First-principles data

ordered ZnS0.25Se0.75 [P3m1]; hybrid DFT (HSE06); unit-cell edge length a 3.978 Å; c 13.05 Å